First-principles data

When the band of the Si-O stretch of OH bonded to Si (mixed with the motion of the slab's own bonds; 2 modes per cell) at the reacting site before the step O-SiH2I* + H2O → O-SiH2(OH)* + HI (earlier: SiH2I2 binds at O-H and loses I as HI) on α-cristobalite SiO2(101) surface with 4.9 single silanol groups per nm² (1.6 nm² surface cell) is calculated with r²SCAN+rVV10, the average bond length for the stretching mode is 1.626 angstrom, the Cartesian interatomic force constant along the bond is 26.9 eV/Å² and the weight of the assigned motion in the band is 68 %.